Simulation summary

amorphous InGaZnO4 of low density (5.53 g/cm³), Ga atom (with a share of the trapped electrons; neighbours O at 1.87, 1.91 and 1.92 Å; nearest metal Zn at 2.49 Å; 1.89 Å from the defect) at an O vacancy holding one H (charge -1; as H on metal; the missing O was bonded to 1 Ga and 2 Zn; nearest metals Zn at 1.2 Å, Zn at 1.8 Å, Ga at 1.9 Å, Zn at 3.3 Å and Ga at 3.8 Å) | HSE06 on r2SCAN geometries (remark: such values missed their lab check; a learned potential made the glass; it may ionize in a larger cell; metals trap two of the electrons, and in HSE06 such forms are almost never as stable as charge +1) | ⁷¹Ga C_Q: -21.3 MHz | electric-field-gradient (EFG) asymmetry η: 0.21
the gas-phase dissociative electron attachment e⁻ + BPhCl2 → BPhCl⁻ + Cl | PBE0-D3(BJ)//ωB97X-D3(BJ) (remark: not checked against measurements; a ground state's spin is unsure) | 0 K thermochemical threshold energy: 4.52 eV
O_i near Al2O3/Ga-terminated GaAs(001), 0.7 Å into the GaAs from interface 2, the lower cation-terminated (001) face of GaAs against Al2O3, bonded to 4 Al at charge 0, bonded to 2 Al at charge -2, Fermi level at the VBM of GaAs, against O2 molecules | hybrid DFT (HSE06) (remark: one site in one model; its depth differs with its charge; not checked against measurements) | defect formation energy in charge state -2: -0.01 eV
amorphous In-Ga mixed oxide with a molar In-to-Ga ratio of 1:2, Ga atom (bonded to 5 O at 1.86 to 2.05 Å), pristine, quenched model 6 | LAK on r2SCAN geometries (remark: such values missed their lab check; a learned potential made the glass) | ⁷¹Ga C_Q: 22.3 MHz
gaseous InMe2F, name: fluorodimethylindium | G0W0@ωB97X-D3(BJ)//ωB97X-D3(BJ) (remark: not checked against measurements) | binding energy of occupied level 2 counted down from the HOMO, degenerate levels counted once: 11.5 eV | binding energy of occupied level 3 counted down from the HOMO, degenerate levels counted once: 12.5 eV | binding energy of occupied level 4 counted down from the HOMO, degenerate levels counted once: 14.2 eV | binding energy of occupied level 5 counted down from the HOMO, degenerate levels counted once: 14.3 eV | binding energy of occupied level 6 counted down from the HOMO, degenerate levels counted once: 14.5 eV | binding energy of occupied level 7 counted down from the HOMO, degenerate levels counted once: 22.1 eV
orthorhombic nickel monosilicide in Pnma, complex of substitutional Pt_Ni with off-centre N_Ni, MnP-type structure, 96-site supercell | DFT (r2SCAN) | Pt–N separation in the most stable configuration found: 3.44 Å
interstitial B at the Σ9 (221)[1-10] symmetric tilt grain boundary in CsCl-type NiAl, one B atom per 0.25 nm² of boundary, pulled along its normal at 0 K with the lateral lattice held, 56-site bicrystal 4.0 Å across at its narrowest with boundaries 14 Å apart, strain counted from the clean bicrystal's length, tension positive | DFT (PBEsol) (remark: a lower structure of the boundary may exist; a rearranged structure's, as it has already given way in part) | normal stress σ at a strain of 18%: 15.9 GPa | normal stress σ at a strain of 21%: 17.8 GPa | normal stress σ at a strain of 24%: 19.2 GPa | normal stress σ at a strain of 24.75%: 19.4 GPa | normal stress σ at a strain of 25.5%: 19.1 GPa | normal stress σ at a strain of 27%: 19.0 GPa
clean InP(001)-(2×4) in the mixed-dimer model, neutral B atom on In's site, periodic surface cell, 2.77 nm² | HSE06-D3(BJ)//r2SCAN+rVV10 (remark: r2SCAN+rVV10 missed its lab check) | segregation energy from the 6th layer to the outermost layer, negative when segregation is favoured: 0.42 eV | segregation energy from the sixth atomic layer to the second atomic layer (a fourfold site next to two cations) (negative if favourable): 0.19 eV | segregation energy from the sixth atomic layer to the second atomic layer (a threefold site next to one cation) (negative if favourable): 0.12 eV | energy change on moving the atom from the sixth to the fourth layer: -0.35 eV